crystal; symmetry; system; functional; remark; result
Y2Ni2BiSb; R3m; +1.5% biaxial strain in the (0001) plane; GGA-PBEsol; -; "energy relative to the unstrained cell 4.895 meV/atom; mean in-plane stress, positive in tension 2.519 GPa"
Fe-Co-Ni compound Fe6CoNi; #38; +1% biaxial strain parallel to (001); GGA-PBEsol; doubtful; energy relative to the unstrained cell 2.169 meV/atom
indium aluminum nitride InAl7N8; #156; -1% biaxial strain parallel to (10-10); MACE-MPA-0+D3(BJ) (machine-learned potential); -; "energy relative to the unstrained cell 2.341 meV/atom; mean in-plane stress, positive in tension -3.489 GPa"
magnesium copper selenide MgCu2Se2; #115; +1% uniaxial deformation along [100], cell otherwise fixed; GGA-PBEsol; -; "energy relative to the unstrained cell 0.623 meV/atom; uniaxial stress, positive in tension 1.036 GPa"